First-principles data

According to HSE06, TaZn3(10-10) surface [P63/mmc] (11.9 Å film) has a vacuum work function of 4.41 eV.

At the PBEsol level, BaAg2BSe4(100) surface [I-42m] (10.2 Å film) shows a vacuum work function of 5.08 eV.

At the HSE06 level, Zr2Ti3RuN6(010) surface [C2/m] (13.8 Å film) shows a vacuum work function of 2.72 eV.

According to PBEsol, the (110) surface of MnP-type PtGe [Pnma] (7.8 Å film) has a vacuum work function of 4.79 eV.

At the LDA level, the (010) surface of Ca3Ga2Ge4 [C2/m] (6.1 Å film) (remark: doubtful: the cells may differ in a second way, such as a distortion that only some of them made, so their differences needn't come from the stated change) shows a vacuum work function of 3.89 eV.

According to PBEsol, half-Heusler MgPdSb(110) surface (6.6 Å film) has a vacuum work function of 4.35 eV.

At the HSE03+SOC level, the (11-20) surface of TiNbMo [P3m1] (11.2 Å film) shows a vacuum work function of 4.54 eV.

According to HSE06, SrAu2P(100) surface [I-4m2] (4.3 Å film) has a vacuum work function of 3.40 eV.

At the r2SCAN level, the (110) surface of Sc4NiCu3 [P4/mmm] (9.0 Å film) shows a vacuum work function of 3.48 eV.

At the PBEsol level, TaMnRuGa(110) surface [F-43m] (4.3 Å film) shows a vacuum work function of 4.52 eV.

At the N12 level, RuPt5Pd4(101) surface [P4/mmm] (10.8 Å film) shows a vacuum work function of 4.73 eV.

At the WC level, a neutral vacancy on the Si sublattice (V_{Si}) (next to 4 Si) in a sheet of Si2Te (24-atom cell) (remark: doubtful) shows a vacuum work function of 4.26 eV.

According to HSEsol, a (100)-oriented film of YPdAs (about 14 Å thick (on the ordered crystal's own axes)) has a vacuum work function of 2.41 eV.

According to HSE06, Nb2MoGe6(001) surface [C222] (13.4 Å film) has a vacuum work function of 4.19 eV.

According to r2SCAN, Nb3Ga2C(001) surface [P4132] (8.8 Å film) has a vacuum work function of 3.88 eV.

According to HSE06, RhPt5(100) surface [Cmmm] (7.8 Å film) has a vacuum work function of 5.60 eV.

At the HSE06 level, Zr2AlN(11-20) surface [R-3m] (9.6 Å film) shows a vacuum work function of 3.10 eV.

At the PBEsol level, Mn2Fe4Ni(10-11) surface [R-3m] (10.5 Å film) (remark: doubtful) shows a vacuum work function of 4.60 eV.

According to SG4, TiPt7(100) surface [I4/mmm] (7.8 Å film) has a vacuum work function of 5.18 eV.

At the HSE06 level, a (110)-oriented film of WRu3Al2 (about 8 Å thick ({110} on the underlying cubic axes), with Cu for the outermost Al) shows a vacuum work function of 4.82 eV.

According to PBEsol, Cr2FeAl(110) surface [F-43m] (4.0 Å film) (remark: doubtful) has a vacuum work function of 4.69 eV.

According to PBEsol, the (110) surface of ZrNbMn2 [Fm-3m] (6.5 Å film) has a vacuum work function of 4.33 eV.

According to HISS, the (001) surface of ZrPdSb [Pnma] (4.0 Å film) (remark: doubtful) has a vacuum work function of 3.90 eV.

According to r²SCAN+SOC, the (11-20) surface of Ta2BP [P63/mmc] (5.0 Å film) has a vacuum work function of 4.38 eV.